Calculations on monoclinic FePTe (space group P2<sub>1</sub>/c) with PET-OMat-S (machine-learned potential) yield a bulk modulus B of 135 GPa.
Calculations on cubic MoBaSe<sub>3</sub> (space group Pm-3m) with DFT-r2SCAN yield a bulk modulus B of 77 GPa.
With PET-OMat-S (machine-learned potential), we obtain for monoclinic GeSi<sub>7</sub>C<sub>2</sub> (space group Cm) a bulk modulus B of 110 GPa.
With PET-OMat-S (machine-learned potential), we obtain for Cu2ZnPbS2Se2 (space group P1) a bulk modulus B of 58 GPa.
Calculations on tetragonal Al<sub>2</sub>Co<sub>2</sub>Y (space group I4/mmm) with DFT-HSE06 yield a bulk modulus B of 125 GPa.
Calculations on triclinic In<sub>3</sub>Sc<sub>3</sub>Sb<sub>2</sub>Se<sub>4</sub> (space group P-1) with PET-OMat-S (machine-learned potential) yield a bulk modulus B of 41 GPa.
Calculations on rhombohedral MoMg<sub>3</sub>O<sub>6</sub> (space group R3) with DFT-PBEsol yield a bulk modulus B of 149 GPa.
With DFT-PBEsol, we obtain for monoclinic AlCdAuTe<sub>3</sub> (space group Cm) a bulk modulus B of 50 GPa.